Calculated properties

When the (102)[010] symmetric tilt grain boundary in C11b MoSi2 is calculated with r2SCAN (remark: a lower structure may exist), the shortest Mo-Mo distance is 3.04 Å, the shortest Mo-Si distance is 2.46 Å and the shortest Si-Si distance is 2.24 Å.

When the reaction C4H12NOSi* + H* → C4H13NOSi at a full inhibitor layer of bis(dimethylamino)dimethylsilane (bound by SiMe2(NMe2)2 + H* → SiC4H12N* + C2H7N; 2.3 per nm²) on hydroxylated m-ZrO2(-111), bridging OH coverage 4.5 nm⁻² (1.33 nm² supercell) is calculated with transition-state theory on r²SCAN+rVV10 (remark: this method missed its lab check on layers' densities and losses), the log10 of the rate constant of desorption of the gaseous product in s⁻¹ (250 °C) is 4.2.

We ran rev-vdW-DF2 on CH3N adsorbed on Si-terminated tetragonal WSi2(112) and found that its shortest bond from adsorbate N to surface Si is 1.80 Å, its shortest bond from adsorbate N to surface W is 2.24 Å, its C-H bond length within the adsorbate is 1.10 Å and its C-N bond length within the adsorbate is 1.48 Å.

When the reaction [CH2O3S]H* + RuO4 → [CH2O3S]ORuO2(OH)* at a full inhibitor layer of methanesulfonic acid (bound by MeSO3H → CH3SO3* + ½ H2; 5.7 per nm²) on bare Ru(0001) surface (surface cell area 1.57 nm², p = 10 Pa) is calculated with transition-state theory on rev-vdW-DF2//r²SCAN+rVV10 (remark: not checked against measurements; each molecule is taken to wait as the bound ion; the adsorbed precursor is ionized, so this holds only at about one per cell; with estimated vibrations), the Arrhenius activation energy of the reaction from the adsorbed state (250 °C) is 1.44 eV and the log10 of the rate constant of the reaction from the adsorbed state in s⁻¹ (250 °C) is -2.5.

We ran r²SCAN ΔSCF on r²SCAN+rVV10 geometries on a surface O atom (bonded to 2 Zn, and to Cl of the adsorbate; 0.9 Å below the adsorbate-free surface's top heavy atom) beside reacted Cl2 (split into Cl (on Zn) and Cl (on O and Zn)) on clean amorphous InGaZnO4 (adsorbed at an areal density of 0.86/nm²) (remark: its lab check passed, but had no case like this; one small patch, and a learned potential made the glass; other products may be lower; less sure, as electrons probably drifted into a level that the hole pulls down) and found that its core-level O 1s binding energy (from the vacuum level of the adsorbate-free surface, calibrated to one measured line) is 538.27 eV, its core-level O 1s binding-energy shift (relative to the substrate's own line) is 2.24 eV and its final-state (screening) part of the O 1s shift (relative to the substrate's own line) is 0.15 eV.

When an In atom (neighbours O at 2.03, 2.11, 2.15, 2.20 and 2.31 Å; H at 2.35 Å; nearest metal Zn at 2.85 Å; 2.35 Å from the defect) at interstitial H (charge 0; as H on metal; nearest metals Zn at 1.8 Å, Zn at 2.0 Å, In at 2.3 Å, In at 3.0 Å and Zn at 3.1 Å) in indium zinc oxide (amorphous, 1 In per 3 Zn) is calculated with r2SCAN (remark: a learned potential made the glass; the structure isn't a minimum in HSE06; this form is never the stable one in HSE06), the net s spin on the atom (in its PAW sphere) is -0.003 electrons, the net p spin on the atom (in its PAW sphere) is -0.004 electrons and the net d spin on the atom (in its PAW sphere) is 0.004 electrons.

We ran one-shot HSE06 on r²SCAN+rVV10 orbitals and geometries on an isolated slab with 6 metal-atom layers built from bulk P42/nmc Hf0.5Zr0.5O2 in the (001) orientation ((hkl) in the 3.6 × 3.6 × 5.2 Å cell setting, Hf/Zr ordered in alternate planes, in-plane εxx = εyy = -3%, no adsorbates) (remark: not checked against measurements; the k-mesh can miss a band edge) and found that its ionisation energy (mean of both faces) is 8.78 eV, its electron affinity (mean of both faces) is 3.18 eV and its theoretical band gap (counting any surface states) is 5.6 eV.

When C at the coincidence-site-lattice interface Ir(111)/bcc Ta(110) (one solute per 0.77 nm² of interface, lattice-matched at 6:5 surface cells with a 19.5° twist, mismatch strain of 0.8% and -1.3% taken up by Ta) is calculated with r2SCAN (remark: this method missed its lab check; an idealized interface, with no sites tried inside the Ta; the conductor would break within itself first), the Rice-Wang change in the work of separation per solute atom (negative if embrittling) (solute on the Ta fracture surface) is -1.34 eV and the change in the work of separation per area (solute on the Ta fracture surface) is -0.28 J/m².

When a defect pair of a B-on-Si substitution and a B-on-Si substitution (B(Si)–B(Si)) in low quartz (SiO2) (charge -1, spin 1/2, about C1 symmetry, nucleus: O with 1 B at 1.44 Å and 1 Si at 1.60 Å, 2.39 Å from the atom with the most spin) is calculated with HSE06, the principal ¹⁷O hyperfine value (smallest in size) is -9.02 MHz, the principal ¹⁷O hyperfine value (middle in size) is -9.40 MHz, the principal ¹⁷O hyperfine value (largest in size) is -27.3 MHz and the core-polarization part of the isotropic ¹⁷O hyperfine coupling is 4.50 MHz.

When the reaction aniline → NHPh* + H* (by N-H scission) on clean a-HfO2 surface (1.19 nm² supercell) is calculated with r²SCAN+rVV10 (remark: this method missed its lab check on barriers; one patch of a glass that a learned potential made), the activation barrier (from the adsorbed state) is 0.57 eV and the transition-state energy (relative to the separated reactants) is -1.57 eV.

When a melt-quenched TaN film of about 10 Å thickness between two fcc Al(111) crystals (mean of 3 small samples, listed from the bottom up, close-packed rows parallel, the two leads twinned) is calculated with r²SCAN + Landauer transport (remark: this method missed its lab check on sharp joins of pure metals; a learned potential made the glass; the film is partly ordered), the specific resistance is 3.80 fΩ m².

We ran PBE0-D3(BJ)//ωB97X-D3(BJ) on the reaction VS2(g) + e⁻ → VS⁻(g) + S(g) (remark: not checked against measurements; a ground state's spin is unsure) and found that its thermochemical threshold energy at 0 K is 2.65 eV.

We ran ωB97M-V/SMD//B3LYP-D4 on the reaction SiCl4 + HF → HCl + SiFCl3 in aqueous solution (1 molar in pure water, molecules treated as undissociated, explicit solvent omitted) (remark: checked against only a few measurements; the continuum hydrates HF too weakly) and found that its Gibbs energy of reaction at 25 °C is -41.9 kJ/mol and its electronic energy of reaction is -37.1 kJ/mol.

We ran PBE0-D3(BJ)//ωB97X-D3(BJ) on dissociative electron attachment to gas-phase Fe(PF3)3 producing Fe(PF3)2⁻ and PF3 (remark: not checked against measurements) and found that its thermochemical threshold energy at 0 K is 0.01 eV.

When NaTl-type LiCd (r2SCAN lattice parameters and atomic positions) is calculated with PBEsol + Boltzmann transport with a constant mean free path (remark: the same calculation in r2SCAN missed its lab check), the ordinary weak-field Hall coefficient at 295 K (negative if electron-like) is 0.655 ×10⁻¹⁰ m³/C.

When an O atom (bonded to H and C, and to Ir of the surface) of intact adsorbed CF3COOH on pristine Ir(111) (adsorbed at an areal density of 0.98/nm²) is calculated with r²SCAN ΔSCF on r²SCAN+rVV10 geometries (remark: its lab check passed, but had no case like this), the core-level O 1s binding energy (from the Fermi level, calibrated to one measured line) is 532.25 eV.

We ran rev-vdW-DF2//r²SCAN+rVV10 on the reaction OH* + EtSH → SEt* + H2O (surface group's replacement) on hydroxylated MgO(111) at a bridging OH density of 13.1 nm⁻² (0.91 nm² surface cell) (remark: not checked against measurements; the product isn't quite the equation's) and found that its reaction energy (from the separated reactants to the separated products) is 0.76 eV.

When an adlayer of cod on Si-terminated PtSi(011) (axes b < a < c) (1.58 nm² cell, cod: 1,5-cyclooctadiene) is calculated with optB88-vdW//rev-vdW-DF2 (remark: not checked against measurements; the surface itself rearranges; a forced packing, past saturation), the mean adsorption energy per adsorbate (negative if bound) (4.4 per nm²) is 0.04 eV.

We ran transition-state theory on r²SCAN+rVV10 on MoCl5 adsorbed on a full inhibitor layer of trichloro(propyl)silane (bound by Si(nPr)Cl3 + H* → SiC3H7Cl2* + HCl; 2.7 per nm²) on amorphous Al2O3 surface with an OH density of 7.2 nm⁻² (surface cell area 1.11 nm², p = 10 Pa) (remark: not checked against measurements; one patch of a glass that a learned potential made; the slab has a lower form; with estimated vibrations) and found that its log10 of the equilibrium fractional coverage by the intact molecule, ignoring reactions (400 °C) is -7.3.

When the removal of one surface atom as SiF2(g) on Cl-terminated Si(111) (one Cl per top Si atom) with 7.8 Cl per nm² replaced by F (1.15 nm² surface cell) is calculated with HSE06//r²SCAN+rVV10 (remark: not checked against measurements; an upper bound), the removal energy (at the easiest site found, with any ligands taken from the surface) is 5.09 eV.

When an O atom (neighbours Zn at 1.92 Å (which has 4 O), In at 2.07 Å (5 O), In at 2.10 Å (6 O), In at 2.42 Å (6 O); 1.86 Å from the defect) at an O vacancy (charge +2; the missing O was bonded to 3 In and 1 Zn; nearest metals Zn at 1.9 Å, In at 2.3 Å, In at 2.6 Å, In at 2.7 Å and In at 3.2 Å) in indium zinc oxide (amorphous, 2 In per 1 Zn) is calculated with HSE06 ΔSCF on r²SCAN geometries (remark: not checked against measurements; a learned potential made the glass; without the cell's charged background, about 0.2 eV higher per unit of positive charge), the core-level O 1s binding-energy shift (relative to its element's mean in the defect-free film) is 0.81 eV.

We ran r²SCAN+rVV10 on polar orthorhombic (Pca21) Hf0.5Zr0.5O2 with Mg on 3.12% of the cation sites and W on 3.12% of the cation sites (stress-free, one quasi-random Hf15Zr15MgWO64 cell) and found that its mean static permittivity (at fixed strain) is 23.6, its static permittivity along the long axis a (at fixed strain) is 20.6, its static permittivity along b (at fixed strain) is 25.2 and its static permittivity along the polar axis c (at fixed strain) is 24.9.

When NiSi(111), Ni/Si-terminated: cyclo[CCHCHCHCH]* → cyclo[CCCHCHCH]* + H* is calculated with harmonic transition-state theory on r²SCAN+rVV10//rev-vdW-DF2 (remark: the same calculation in rev-vdW-DF2 missed its lab check on barriers), the log10 of the forward rate constant in s⁻¹ (200 °C) is 5.0, the log10 of the forward rate constant in s⁻¹ (300 °C) is 6.5, the log10 of the forward rate constant in s⁻¹ (400 °C) is 7.5 and the log10 of the backward rate constant in s⁻¹ (300 °C, per site at unit coverages) is 0.1.

We ran r²SCAN+rVV10 on the ligand transfer O* + NbF5 → O-NbF4* + F*, which hands F to a top Ga atom (originally bonded to 3 O) on unmodified β-Ga2O3(010) surface (1.37 nm² surface cell) (remark: a ligand has nearly transferred in the adsorbed state; the saddle may be that of another motion; the surface is metastable, as it has a lower form) and found that its zero-point correction to the activation barrier (from the adsorbed state) is 0.00 eV.

We ran CCSD(T)//ωB97X-D3(BJ) on the gas-phase dissociative electron attachment e⁻ + ZrCpMe2 → ZrCpMe⁻ + CH3 (remark: not checked against measurements; a ground state's spin is unsure) and found that its thermochemical threshold energy at 0 K is 2.48 eV.

We ran a collision-limit estimate on ωB97M(2)//PBE0-D3(BJ) on the gas-phase reaction Mo(NEt2)4 → Mo(NEt2)3 + NEt2 (remark: not checked against measurements) and found that its log10 of an upper bound on the high-pressure rate constant in s⁻¹ (200 °C) is -11.7, its log10 of an upper bound on the high-pressure rate constant in s⁻¹ (300 °C) is -5.9 and its log10 of an upper bound on the high-pressure rate constant in s⁻¹ (400 °C) is -1.8.

We ran HSE06 on r²SCAN+rVV10 geometries on polar o-Hf0.5Zr0.5O2 with 25% of the cations replaced by Ti (0 GPa, one Hf12Zr12Ti8O64 quasirandom supercell, lowest of the unconstrained ferroelectric switching paths found, 32 formula units) (remark: the saddle is unconfirmed) and found that its theoretical band gap (at the transition state) is 4.8 eV.

We ran ωB97M-V//r²SCAN+rVV10 on the reaction H2O(g) → OH* + H* (dissociative adsorption; OH goes to the In atom and H to the P atom) at the two atoms of one dimer (bare In and bare P) on clean InP(001) with the (2×4) mixed-dimer reconstruction (2.77 nm² surface cell) (remark: r2SCAN+rVV10 missed its lab check on barriers) and found that its activation barrier (from the adsorbed state) is 1.06 eV, its transition-state energy (relative to the separated reactants) is 0.47 eV and its reverse barrier is 0.91 eV.

When the gas-phase reaction MoO2I2 → MoO2I + I is calculated with RPBE//PBE0-D3(BJ) (remark: not checked against measurements), the reaction enthalpy at 298 K is 266.2 kJ/mol.

We ran HSE06 on a defect pair of a N-on-O substitution and H at an interstitial site (N(O)–H(i)) in wurtzite ZnO (net charge +1, electron spin 1/2, roughly Cs local symmetry) and found that its net spin on all the H atoms is 0.05 electrons, its net spin on all the N atoms is 0.72 electrons, its net spin on all the O atoms is 0.16 electrons and its net spin on all the Zn atoms is 0.06 electrons.

When wurtzite GaN alloyed with Ca and Ge at 16.7% and 16.7% of the cation sites, respectively (stress-free, one Ga32Ca8Ge8N48 SQS, homogeneous ferroelectric reversal along the path through the layered-hexagonal nonpolar reference) is calculated with r2SCAN (remark: the same calculation in r2SCAN+rVV10 missed its lab check; real films switch at far lower fields), the intrinsic coercive field from the path's steepest slope (forward) is 39.2 MV/cm and the intrinsic coercive field from the path's steepest slope (backward) is 40.8 MV/cm.

We ran LDA on rs-ZnO with 4.17 cation% Li and 4.17 cation% Ga (fully relaxed Zn44Li2Ga2O48 supercell, one special quasi-random structure) (remark: the same calculation in r2SCAN+rVV10 missed its lab check) and found that its energy relative to the wurtzite phase is 189.8 meV per formula unit.